Computed values

diamond cubic Si (Fd$\bar{3}$m, cubic), (In$_{\mathrm{Si}}$–O$_{\mathrm{i}}$) defect complex, charge 0, spin 1/2, about Cs symmetry, nucleus: Si with 4 Si at 2.35 to 2.36 Å, 5.82 Å from the atom with the most spin by HSE06 => net spin within the atom's Voronoi cell 0.045 electrons, integrated s spin density inside the atomic PAW sphere 0.002 electrons, integrated p spin density inside the atomic PAW sphere 0.014 electrons, d-orbital spin population in the atom's PAW sphere 0.003 electrons